rhombohedral AuNa3Se2 (R-3c, No. 167) was studied in r2SCAN, where its heat of formation equals -1.03 eV/atom.
scheelite-type MoCaO4 was studied in PBE, where its magnetic moment per atom equals 0.00 μ_B/atom.
zinc-blende CoO (F-43m) (transition: Néel) was studied in r²SCAN linear response, mean field, where its mean-field T_N from linear-response exchange constants equals 159 K.
Within r2SCAN, RePd7 (Fm-3m) is found to have a max. atomic moment of 1.28 Bohr magnetons, a volume magnetization μ0M of 0.21 T, an absolute value of the spin polarization at EF of 7 % and an energy of the lowest non-ferromagnetic order relative to the ferromagnetic state of 92 meV per magnetic atom.